Calculated properties

When the Ga_In-Mo_In associate in bixbyite In2O3 (space group Ia-3) (charge +1, spin 1, on the In site with 6 O at a mean 2.18 Å and the In site with 6 O at a mean 2.19 Å, about C1 symmetry, nucleus: In with 6 O at 2.11 to 2.28 Å, 3.38 Å from the atom with the most spin) is calculated with HSE06, the quadrupole coupling eQVzz/h of ¹¹⁵In is -93.6 MHz, the field-gradient asymmetry η is 0.82, the net spin on the atom (in its Voronoi cell) is 0.006 electrons, the net s spin on the atom (in its PAW sphere) is 0.005 electrons and the net p spin on the atom (in its PAW sphere) is 0.002 electrons.